| formula | system | method | remark | minimum eigenvalue of the total (electronic + ionic) dielectric tensor | intermediate principal value of the static permittivity tensor | max. principal static k-value |
|---|---|---|---|---|---|---|
| perovskite CaTiO3 with 1 Zn and 2 Ta both substituting for Ti per 8 formula units | most stable configuration found, fully relaxed, P1 symmetry, pseudocubic a ≤ b ≤ c, clamped single-domain values at 0 K | PBEsol | the same calculation in r2SCAN+rVV10 missed its lab check; the cell is polar, so this may be a frozen ferroelectric's response; r2SCAN+rVV10 overestimates undoped CaTiO3's permittivity | 61.8 | 139 | 178 |
| rock-salt BaO supercell with 1 of its 16 Ba atoms replaced by Mg | unstressed R3m cell, pseudocubic setting a ≤ b ≤ c, monodomain, constant strain, 0 K | PBEsol | the same calculation in r2SCAN+rVV10 missed its lab check; the cell is polar, so this may be a frozen ferroelectric's response | 49.9 | 51.5 | 51.5 |
| perovskite cell of 8 SrHfO3 units with 4 of its hafnium atoms replaced by tin | single quasirandom supercell, lattice fixed at its zero-stress parameters, P-1 phase, a ≤ b ≤ c in pseudocubic notation, single-domain state at 0 K | LDA | the same calculation in r2SCAN+rVV10 missed its lab check | 19.0 | 20.4 | 22.0 |
| BaZrO3 perovskite with 2 Ga on Zr sites and 1 oxygen vacancy per 8 f.u. | lowest-energy arrangement found, fully relaxed cell, space group Amm2, pseudocubic a ≤ b ≤ c, monodomain at 0 K, strain held fixed | LDA | the same calculation in r2SCAN+rVV10 missed its lab check | 32.7 | 35.2 | 45.6 |
| rutile TiO2 with 1 Y for Ti and 1 Sb for Ti in 16 formula units | lowest arrangement found, stress-free, space group Cm, the ideal rutile cell's axes a ≤ b, single domain at 0 K and fixed strain | r²SCAN+rVV10 with PBEsol's Born charges and ε∞ | this method missed its lab check; the rutile cell can't hold a distortion that may lower it; a very soft mode makes the permittivity uncertain along one axis; functionals disagree on how polar it is; the cell is polar, so this may be a frozen ferroelectric's response; undoped rutile TiO2 comes out much too soft | 185 | 270 | 710 |
| V-doped anatase TiO2 (4 V on Ti sites and 1 Ti vacancy per 12 formula units) | lowest-energy configuration found, relaxed to zero stress, space group P1, parent anatase axes with a ≤ b, single domain at 0 K and constant strain | PBEsol | the same calculation in r2SCAN+rVV10 missed its lab check; the cell is polar, so this may be a frozen ferroelectric's response | 25.0 | 48.4 | 82.1 |
| Ti-doped rock-salt MgO with 2 Mg vacancies (2 Ti for Mg in 16 formula units) | lowest-energy arrangement found, stress-free, space group C2/m, pseudocubic axes with a ≤ b ≤ c, single domain at 0 K, clamped strain | PBEsol | the same calculation in r2SCAN+rVV10 missed its lab check; r2SCAN+rVV10 misses the rise in permittivity seen in real (Be,Mg)O films | 11.3 | 17.1 | 21.3 |
| bismuth- and potassium-codoped perovskite SrHfO3, 1 Bi and 1 K for Sr per 8 formula units | lowest-energy configuration found, zero stress, space group Pm, pseudocubic axes a ≤ b ≤ c, single-domain response at 0 K and constant strain | PBEsol | the same calculation in r2SCAN+rVV10 missed its lab check; the cell is polar, so this may be a frozen ferroelectric's response | 35.3 | 44.3 | 48.7 |
| BaTiO3 perovskite with 1 Mg on Ti sites and 1 oxygen vacancy per 8 f.u. | T = 0 K, single domain, strain fixed at the zero-stress geometry, most favorable configuration found, SG Cm, pseudocubic a ≤ b ≤ c | LDA | the same calculation in r2SCAN+rVV10 missed its lab check; the cell is polar, so this may be a frozen ferroelectric's response | 51.1 | 164 | 198 |
| rock-salt CaO supercell with 4 of its 16 Ca atoms replaced by Zn | one quasi-random cell, stress-free, space group Cm, pseudocubic axes a ≤ b ≤ c, single domain at 0 K and fixed strain | LDA | the same calculation in r2SCAN+rVV10 missed its lab check; functionals give different space groups; the cell is polar, so this may be a frozen ferroelectric's response | 23.0 | 30.5 | 40.3 |
| a (001) superlattice of perovskite SrTiO3 and SrZrO3 | 3 and 1 cation planes in turn, stress-free, space group Pc, pseudocubic axes a ≤ b, single domain at 0 K and fixed strain | PBEsol | the same calculation in r2SCAN+rVV10 missed its lab check; the cell is polar, so this may be a frozen ferroelectric's response; omits the quantum motion that keeps real SrTiO3 non-polar | 55.2 | 102 | 118 |
| BaTiO3-based perovskite alloy with 1 Y on the Ba sublattice and 1 Al on the Ti sublattice per 8 formula units | one quasi-random cell, stress-free, space group Cm, pseudocubic axes a ≤ b ≤ c, single domain at 0 K and fixed strain | LDA | the same calculation in r2SCAN+rVV10 missed its lab check; the cell is polar, so this may be a frozen ferroelectric's response | 43.3 | 148 | 248 |
| rutile TiO2 supercell (16 formula units) with 1 B and 1 Ta substituting for Ti atoms | lowest-energy configuration found, relaxed to zero stress, space group P1, ideal rutile axes with a ≤ b, single domain at 0 K and constant strain | PBEsol | the same calculation in r2SCAN+rVV10 missed its lab check; the rutile cell can't hold a distortion that may lower it; the cell is polar, so this may be a frozen ferroelectric's response; undoped rutile TiO2 comes out much too soft | 111 | 198 | 261 |
| rutile TiO2 with 1 Zn substituting for Ti and 1 Zn interstitial per 16 formula units | Cm symmetry, lowest in energy of the configurations tested, zero-stress cell, axes as in ideal rutile (a ≤ b), single domain at constant strain and 0 K | PBEsol | the same calculation in r2SCAN+rVV10 missed its lab check; the rutile cell can't hold a distortion that may lower it; undoped rutile TiO2 comes out much too soft | 81.1 | 167 | 189 |
| Ba-doped Sr4Ti3O10 (Ruddlesden-Popper phase, 4 Sr replaced per 2 formula units) | lowest-energy configuration located, stress-free, space-group symmetry I4/mmm, ideal Ruddlesden-Popper axes with a ≤ b, clamped single domain at 0 K | LDA | the same calculation in r2SCAN+rVV10 missed its lab check; a very soft mode makes the permittivity uncertain along one axis; functionals disagree over twofold along one direction; functionals disagree on whether it's polar | 41.4 | 660 | 660 |